Task: estimate the r2SCAN result for the Mössbauer hyperfine parameters of 119Sn in La2 Ni3 Pt1 Sn4 (space group No. 115).
Answer: mean isomer shift against CaSnO3 or SnO2 1.69 mm/s